Zn₄Ga in R3̄m by DFT (r2SCAN) => states at the Fermi level 0.29 per eV per atom
eta-Cu2In in P63/mmc by DFT (r2SCAN) => states at the Fermi level 0.18 per eV per atom
V₅Mo₄Ru in P4/mmm by DFT (r2SCAN) => states at the Fermi level 0.55 per eV per atom
La₂TiPd₃Ge₄ in P4̄m2 by DFT (r2SCAN) => states at the Fermi level 0.47 per eV per atom
TiTeSe in P2/m by r²SCAN+rVV10 => states at the Fermi level 0.30 per eV per atom
CaLaY₂Te₄ in P2/m by r²SCAN+rVV10 => states at the Fermi level 0.51 per eV per atom
Rh₃AuB in R3̄m by DFT (r2SCAN) => states at the Fermi level 0.81 per eV per atom
CrFeCoGe in Imm2 by DFT (r2SCAN) => states at the Fermi level 0.39 per eV per atom